Simulation summary

Task: estimate the r²SCAN result for the In3 Ir2 Mg3 Pt1(10$\bar{1}$0) surface (space group P$\bar{6}$2m, #189) (film thickness 19.7 Å).
Answer: surface energy 1.19 J/m2

Q: What does HSE06 give for the (10-10) surface of Sc3Rh4Cu (space group R-3m) (3.8 Å film) (remark: doubtful: it includes the strain energy of another functional's geometry)?
A: The surface energy is 1.96 J/m2.

Task: estimate the PBEsol result for the La2 Rh1 Sn4(010) surface (space group Amm2, #38) (film thickness 9.2 Å).
Answer: surface energy 1.09 J/m2

Task: estimate the LDA result for the (11-20) surface of MoCrC (space group P3m1) (7.3 Å film) (remark: doubtful: it includes the strain energy of another functional's geometry).
Answer: surface energy 3.63 J/m2